Simulation summary

tetragonal SrTiO3 (I4/mcm), Os on Ti's site, charge +2, spin 1, about C1 symmetry, nucleus: Ti with 6 O at 1.88 to 2.01 Å, 3.94 Å from the atom with the most spin / PBEsol on HSE06 geometries (remark: hardly checked against measurements for such a metal; some of the distortion may be the host's own) / isotropic hyperfine parameter a for ⁴⁷Ti 1.04 MHz / ⁴⁷Ti anisotropic hyperfine coupling b (A∥ = a + 2b) -0.12 MHz
hafnon (HfSiO<sub>4</sub>), titanium–vacancy complex (Ti<sub>Hf</sub>–V<sub>Hf</sub>), charge -1, spin 1/2, about C1 symmetry, nucleus: Ti with 7 O at 1.81 to 2.15 Å, part of the defect, 4.0 Å from the atom with the most spin / r2SCAN on HSE06 geometries (remark: transition-metal guests' couplings missed their lab check; this charge is never the stable one; in a test radical the isotropic part was over 25% off the all-electron value) / isotropic hyperfine parameter a for ⁴⁷Ti 0.01 MHz / ⁴⁷Ti anisotropic hyperfine coupling b (A∥ = a + 2b) -0.06 MHz
bixbyite In<sub>2</sub>O<sub>3</sub>, magnesium–titanium complex (Mg<sub>In</sub>–Ti<sub>In</sub>), charge +1, spin 1/2, on the In site with 6 O at a mean 2.18 Å and the In site with 6 O at a mean 2.19 Å, about C1 symmetry, nucleus: Ti with 6 O at 1.93 to 2.06 Å, part of the defect, 1.93 Å from the atom with the most spin / r2SCAN on HSE06 geometries (remark: transition-metal guests' couplings missed their lab check; a lower, rearranged state exists; much of the isotropic part may be the PAW potential's error; the orbital term is left out, and may be large; in a test radical the isotropic part was over 25% off the all-electron value) / isotropic hyperfine parameter a for ⁴⁷Ti 8.39 MHz
rutile TiO2 (P42/mnm), F on O's site next to F on O's site, charge 0, spin 1, about C2 symmetry, nucleus: Ti with 6 O at 2.00 to 2.03 Å, with the most spin, mean of 2 alike / DD-PBE0 on HSE06 geometries (remark: hardly checked against measurements for such a metal; much of the isotropic part may be the PAW potential's error; the orbital term is left out, and may be large) / isotropic hyperfine parameter a for ⁴⁷Ti 10.8 MHz
m-HfO<sub>2</sub>, titanium–zirconium complex (Ti<sub>Hf</sub>–Zr<sub>Hf</sub>), charge -2, spin 1, about C1 symmetry, nucleus: Ti with 7 O at 2.14 to 2.34 Å, part of the defect and with the most spin / PBEsol on HSE06 geometries (remark: transition-metal guests' couplings missed their lab check; much of the isotropic part may be the PAW potential's error; the orbital term is left out, and may be large) / isotropic hyperfine parameter a for ⁴⁷Ti 27.8 MHz